We ran MACE-MPA-0 (machine-learned potential) on Sr3MnN3 in Cmcm and found that its bulk modulus B is 62 GPa. We ran PET-OMat-S (machine-learned potential) on Au4In3Sn3 in P2/c and found that its bulk modulus B is 54 GPa. We ran PBEsol on WCu8 in I4/mmm (constrained to the WNi8 lattice) and found that its bulk modulus B is 281 GPa. We ran SevenNet-0 (machine-learned potential) on Hf2Nb3WN6 in Amm2 and found that its bulk modulus B is 296 GPa. When Pd5Cu3 in I4mm is calculated with PET-MAD-S 1.6 (machine-learned potential), the bulk modulus B is 158 GPa. When AgNi3Cu2 in P-3m1 is calculated with PET-OMat-S (machine-learned potential), the bulk modulus B is 156 GPa. We ran PET-OMAD-S (machine-learned potential) on Mo3Rh in Pm-3n and found that its bulk modulus B is 262 GPa. When Al3Sb2Se in Immm (on the lattice of Sc3Sb2Se) is calculated with PBEsol, the bulk modulus B is 57 GPa. When Pt2ZnIn2 in P-3m1 (at 8 GPa) is calculated with HSEsol, the bulk modulus B is 184 GPa. We ran PET-OMat-S (machine-learned potential) on MoWFe2As4 in Pm and found that its bulk modulus B is 142 GPa. When Rh3PtAl4 in Pmmm is calculated with HSE06, the bulk modulus B is 213 GPa. We ran PBEsol on MoNi2Ga in P4/mmm and found that its bulk modulus B is 217 GPa.